Computed values

formula, system, theory, remark, "direct nonradiative multiphonon electron capture cross section at room temperature, initial charge state +4 [cm²]"
baddeleyite-type hafnium dioxide, "C_O, oxygen site having 3 hafnium neighbours, mean distance 2.08 Å, excess of spin-up over spin-down worth 0 μB at charge +4 and 1 μB at charge +3, charge +4 relaxed to a metastable form", r2SCAN + one-dimensional multiphonon theory with HSE06 coupling, "it has rearranged away from the named sites; other routes probably dominate; such values missed their lab check badly, and real capture can be far faster", 1.2e-19